r²SCAN run on CCa2Fe2Ge2 in C2/m, #12 finished: volume = 17 Å³ per atom
HSE06 run on IrO7Y3 in Cmcm, #63 finished: calculated band gap = 1.7 eV
r²SCAN+U run on CoLuO3 perovskite finished: mean Bader basin volume (Lu) = 11.0 Å³, mean Bader basin volume (Co) = 7.1 Å³, mean Bader basin volume (O) = 10.5 Å³
r²SCAN run on AuC2GeSc4 in P-6m2, #187 (remark: metallic, and in good metals electrons carry most of the heat) finished: bulk over shear modulus = 1.94, longitudinal sound speed = 5.62 km/s, transverse sound speed = 3.10 km/s, mean sound speed = 3.46 km/s, Debye temperature = 403 K, minimum lattice thermal conductivity = 1.0 W/(m K)
r²SCAN+rVV10 run on BrClPb in R-3m, #166 finished: calculated band gap = 2.9 eV
r²SCAN+U run on MnO4Ti2 in I4_1/a, #88 finished: shear modulus = 49.6 GPa, Young's modulus = 135 GPa, Poisson ratio = 0.36, density = 4.38 g/cm³, hydrostatic bulk modulus = 162 GPa, universal anisotropy index = 0.39; vs measured: MnO4Ti2 (spinel, Fd-3m): density 4.37 g/cm³ (pycnometry)
r²SCAN run on BaAg4Al in P-6m2 finished: permittivity at 633 nm (ε1) = -13, permittivity at 633 nm (ε2) = 9.1
r²SCAN run on Au7In2SnSb2 in C2/m finished: calculated band gap = 0.0 eV
r²SCAN run on Co2MnMo in P4/mmm, #123 finished: unscreened plasma energy of free electrons = 4.50 eV, least unscreened plasma energy over polarisations = 4.24 eV, lowest plasmon = 9.81 eV, sunlight absorbed by an opaque piece = 42 %, daylight through a 10 nm film = 14 %, width of hyperbolic range = 0.00 eV
r²SCAN+rVV10 run on AlCl4Sb2Se2 in P-1, #2 finished: formation energy = -1.1 eV per atom
r²SCAN run on CoGa4LaRh2 in R-3m, #166 finished: states at the Fermi level = 0.43 per eV per atom
r²SCAN run on Ca2YScSe4 in P2/m finished: plasma frequency = 3.87 eV, rms Fermi velocity = 5.66 ×10⁵ m/s, resistivity times mean free path = 19.5 ×10⁻¹⁶ Ω m², lowest plasma frequency = 3.11 eV, highest plasma frequency = 4.30 eV, resistivity times mean free path along best axis = 16.3 ×10⁻¹⁶ Ω m²
r²SCAN run on AcF7Sn in P2_1, #4 finished: electron effective mass = 0.73 electron masses
r²SCAN run on AgInSn3 in C2/m, #12 finished: interband ε2 (0.5 eV) = 162, interband ε2 (0.75 eV) = 91, interband ε2 (1 eV) = 62, interband ε2 (1.25 eV) = 47, interband ε2 (1.5 eV) = 42, interband ε2 (2 eV) = 28
r²SCAN run on Dy3S7Sc2 in C2/m, #12 finished: plasma frequency = 2.05 eV, rms Fermi velocity = 5.50 ×10⁵ m/s, resistivity times mean free path = 64.6 ×10⁻¹⁶ Ω m², lowest plasma frequency = 0.75 eV, highest plasma frequency = 3.15 eV, resistivity times mean free path along best axis = 28.2 ×10⁻¹⁶ Ω m²
r²SCAN+U run on MnNb2O6 in C2/m, #12 finished: electron density of states mass = 4.9 m_e, effective density of conduction states at 300 K = 2.8e+20 per cm³, distance to the next conduction band of its spin = 0.01 eV, hole mass = 11 m_e, hole density of states mass = 14 m_e, effective density of valence states at 300 K = 1.3e+21 per cm³
r²SCAN run on AlAuSn in P4/nmm, #129 finished: colour CIELAB (L*) = 89, colour CIELAB (a*) = 0.00, colour CIELAB (b*) = 1, colour CIELAB (C*) = 1
HSE06 run on AlRhO3 in P63/mmc finished: calculated band gap = 3.9 eV
r²SCAN run on YCoSn2 in Immm finished: interband ε2 (0.5 eV) = 47, interband ε2 (0.75 eV) = 36, interband ε2 (1 eV) = 25, interband ε2 (1.25 eV) = 19, interband ε2 (1.5 eV) = 17, interband ε2 (2 eV) = 18
r²SCAN+rVV10 run on BrTeY in Pmmn, #59 finished: volume = 35 Å³ per atom
r²SCAN run on hexagonal GaInO3 finished: bulk modulus = 198 GPa
r²SCAN run on CuK6O8Si2 in P-1, #2 finished: electron density of states mass = 21 m_e, effective density of conduction states at 300 K = 2.3e+21 per cm³, distance to the next conduction band of its spin = 1.31 eV, hole density of states mass = 22 m_e, effective density of valence states at 300 K = 2.6e+21 per cm³, distance to the next valence band of its spin = 0.75 eV
r²SCAN+U run on Cs2MnZr3O8 in R3m finished: electrons per atom (filled shells, Cs 5p) = 5.9, band centre from the valence band top (filled shells, Cs 5p) = -8.32 eV, electrons per atom (filled shells, Mn 3d) = 5.2, band centre from the valence band top (filled shells, Mn 3d) = -2.34 eV, electrons per atom (filled shells, Zr 4d) = 1.8, band centre from the valence band top (filled shells, Zr 4d) = -4.05 eV
r²SCAN+U run on CuFe2O12P3 in R-3c, #167 finished: formation energy = -2.0 eV per atom